Computed values

| crystal | symmetry | case | method | remark | result |
|---|---|---|---|---|---|
| tetragonal ordered Cd0.2Zn0.8O | I-4m2, No. 119 | substitutional copper on the zinc site (Cu_Zn) (site 1 of 2), 1 out of 20 | DFT-HSE06 | - | calculated width of the largest electronic gap close to EF 1.810 eV; calculated gap between the highest occupied and lowest unoccupied levels 1.810 eV; total magnetic moment per cell 1 μB; maximum spin magnetic moment on a single atom 0.775 μB |
| La8Ru3Pt2 | P-1 | neutral Ru vacancy (6-fold site), 26-atom cell | rev-vdW-DF2 | - | electronic DOS in a window of about ±0.4 eV centered on the Fermi energy 0.784 states/eV per atom |
| monoclinic ordered BaMo0.5W2.5Se3 | Pm, No. 6 | - | optPBE-vdW | - | BaMo3Se3–BaW3Se3 mixing energy (P63/m endmembers as reference) -0.992 meV atom⁻¹ |
| trigonal Ga5AlP2Sb4 | P3m1, No. 156 | substitutional cadmium on the aluminum site (Cd_Al), 1 out of 4 | DFT (LDA) | doubtful | total magnetic moment per cell 0.000 μB; maximum spin magnetic moment on a single atom 0.000 μB |
| tetragonal ordered SrGa0.5Al3.5 | P-4m2, No. 115 | neutral antisite aluminum on the gallium sublattice (Al_Ga), supercell size: 40 atoms, reference: pure elements | r2SCAN+SOC | - | defect formation enthalpy ΔHf 0.21 eV |
| Zr4CoAg | P4/mmm | - | PET-OMat-S (machine-learned potential) | without LO-TO splitting | highest phonon wavenumber at q = 0 (without LO–TO splitting) 200 cm-1 |
| tetragonal Hf4ZrC4 | I4/m, No. 87 | substitutional silicon on the carbon site (Si_C), 1 out of 16 | DFT-r2SCAN | - | electronic DOS in a window of about ±0.4 eV centered on the Fermi energy 0.271 states/eV per atom |
| ZrMn6AlIn3Sn2 | P-6m2 | - | DFT-PBEsol | - | E_form -0.01 eV/atom |
| trigonal SnSiTe3 | P-31m, No. 162 | 2D sheet, 2L | DFT-HSE06 | - | electronic DOS in a window of about ±0.2 eV centered on the Fermi energy 0.304 states/eV per atom |
| SrNiF4 | - | (010)-cut slab, approximately 7 Å thick, indexed in the ordered unit cell, with H on the outermost F sites | PBEsol+DMFT | - | calculated energy band gap 4.20 eV |
| Mn5Si3-type Zr5Si3 | P63/mcm | Pt substituting for Si, 1 in 12 | DFT-r2SCAN | - | electronic DOS in a window of about ±0.4 eV centered on the Fermi energy 0.586 states/eV per atom |
| trigonal Sc2Au3In(10-10) surface | P-3m1, No. 164 | 12.3 Å thick | r2SCAN+SOC | doubtful: it includes the strain energy of another functional's geometry | surface energy per unit area 1.20 J/m² |
| triclinic PbCdSn2Se4 | P-1, No. 2 | substitutional indium on the lead site (In_Pb), 1 out of 4 | DFT-PBEsol | - | ΔE_sub 0.30 eV |
| Cd6Te5Se | I222 | - | DFT-HSE06 | - | calculated energy band gap 0.91 eV |
| monoclinic RuNi4Si10 | C2/m, No. 12 | - | DFT-PBEsol | - | electronic DOS in a window of about ±0.4 eV centered on the Fermi energy 0.265 states/eV per atom |
| tetragonal NbW5Mo4 | P4/mmm, No. 123 | - | r2SCAN+SOC | - | calculated energy band gap 0.00 eV |
| tetragonal Pt5NiGeSi2 | I-4m2, No. 119 | - | DFT-r2SCAN | - | E_form -0.60 eV/atom |
| CaBiS2Br | C2/m | (010) surface, 4.0 Å film | HSE12 | - | calculated energy band gap 3.77 eV |
| orthorhombic Ta3WAl12 | Immm, No. 71 | - | DFT-PBEsol | - | electronic DOS in a window of about ±0.4 eV centered on the Fermi energy 0.284 states/eV per atom; TaAl3–WAl3 mixing energy (I4/mmm endmembers as reference) -3.469 meV atom⁻¹ |
| rhombohedral ordered Ga0.875Al0.125P0.5As0.5 | R3m, No. 160 | - | vdW-DF | - | calculated width of the largest electronic gap close to EF 1.240 eV; calculated gap between the highest occupied and lowest unoccupied levels 1.240 eV |
| tetragonal RuNiGe4 | I4/mcm, No. 140 | substitutional gallium on the germanium site (Ga_Ge), 3.12% Ga substitution | DFT-HSE06 | - | electronic DOS in a window of about ±0.4 eV centered on the Fermi energy 0.309 states/eV per atom |
| trigonal PtNi2Al3 | P-3m1, No. 164 | - | TM | - | calculated energy band gap 0.00 eV |
| orthorhombic Fe3Ir(100) surface | Pmmn, No. 59 | 4.0 Å thick | MS-PBEl | - | electronic DOS in a window of about ±0.2 eV centered on the Fermi energy 1.244 states/eV per atom; degree of spin polarisation around EF -32.53 %; maximum spin magnetic moment on a single atom 2.944 μB |
| La3NPBi | P21/m | - | r2SCAN+D3(BJ)-ATM+SOC | - | electronic DOS in a window of about ±0.4 eV centered on the Fermi energy 0.137 states/eV per atom |
| half-Heusler TiPtGe | - | substitutional molybdenum on the germanium site (Mo_Ge), 1 out of 8 | DD-r2SCANH | - | calculated width of the largest electronic gap close to EF 0.888 eV; calculated gap between the highest occupied and lowest unoccupied levels 0.888 eV; total magnetic moment per cell 2 μB; maximum spin magnetic moment on a single atom 1.254 μB |
| cubic Co4InS8(001) surface | F-43m, No. 216 | 4.8 Å thick | DFT-r2SCAN | doubtful: it includes the strain energy of another functional's geometry | surface energy per unit area 0.39 J/m² |
| tetragonal BaRh4Sn6(001) surface | I-42m, No. 121 | 14.4 Å thick | DFT-HSE06 | - | calculated energy band gap 0.00 eV |
| tetragonal Nb4TaIr11 | P4/mmm, No. 123 | middle pair | PET-OMat-S (machine-learned potential) | - | defect–defect interaction energy (negative if attractive) -0.116 eV |
| tetragonal BaTa2O6 | P4/mmm, No. 123 | - | DFT-r2SCAN | - | a-axis lattice constant 3.967 angstrom; cell parameter along the c axis 8.080 angstrom |
| triclinic Ge5Si | P-1, No. 2 | substitutional aluminum on the germanium site (Al_Ge) (site 5 of 5), 1 out of 20 | DFT-r2SCAN | - | a-axis lattice constant 3.970 angstrom; cell length b 6.910 angstrom; cell parameter along the c axis 10.57 angstrom; average distance from the dopant site to its 4 nearest neighbors 2.448 angstrom; ΔV_atom/V_atom 0.443 % |
| MgLaPd2Ge2 | - | (10-10)-cut slab, film thickness ~8 Å, plane indexed on the ordered lattice | PBEsol+DMFT | - | largest long-lived d-shell local moment in the paramagnetic state 0.017 μB; largest instantaneous d-shell magnetic moment 0.707 μB; quasiparticle mass enhancement 1/Z 1.006 |
| orthorhombic Y2ZnAl3 | Fmmm, No. 69 | neutral vacant zinc site (Va_Zn), supercell size: 36 atoms, reference: pure elements | SOGGA | doubtful: it includes the strain energy of another functional's geometry | defect formation enthalpy ΔHf 1.86 eV |